{"compound": "TiCu", "space_group": "P-6m2", "system": "(11-20) surface, 8.1 Å film", "method": "PBEsol", "density of states within about 0.2 eV of the Fermi level [states/eV per atom]": 1.237}
{"compound": "PdNiSi2", "space_group": "Pmc21", "system": "(010) surface, 5.8 Å film", "method": "PBE", "density of states within about 0.2 eV of the Fermi level [states/eV per atom]": 0.570}
{"compound": "omega-Ti", "system": "(0001) slab, 14.9 Å film", "method": "LDA", "density of states within about 0.2 eV of the Fermi level [states/eV per atom]": 1.026}
{"compound": "NbMo", "system": "(010) slab, about 9 Å thick ({110} on the underlying cubic axes)", "method": "PBEsol", "density of states within about 0.2 eV of the Fermi level [states/eV per atom]": 0.957}